{"formula": "RhSi", "sg": "Pnma", "case": "0.2 at.% excess Si", "xc": "r2SCAN + transition-state theory with r2SCAN vibrations", "remark": "this method missed its lab check on diffusion in compounds; a lower path may exist", "Arrhenius activation energy at 300 °C of the net-transport (not tracer) diffusivity of whole formula units (along b) [eV]": 2.84, "log10 of the net-transport (not tracer) diffusivity of whole formula units in cm²/s at 100 °C (along b)": -42.5, "log10 of the net-transport (not tracer) diffusivity of whole formula units in cm²/s at 300 °C (along b)": -29.1, "log10 of the net-transport (not tracer) diffusivity of whole formula units in cm²/s at 400 °C (along b)": -25.4, "prefactor of the net-transport (not tracer) diffusivity of whole formula units (along b) [cm²/s]": 7e-05, "activation volume of the net-transport (not tracer) diffusivity of whole formula units (along b) [atomic volumes]": 1.11}
{"formula": "gas-phase dissociative ionization e⁻ + RuMeCl3 → RuCl3⁺ + CH3 + 2 e⁻", "xc": "ωB97M-V//ωB97X-D3(BJ)", "remark": "not checked against measurements; a ground state's spin is unsure", "thermochemical threshold energy at 0 K [eV]": 11.75}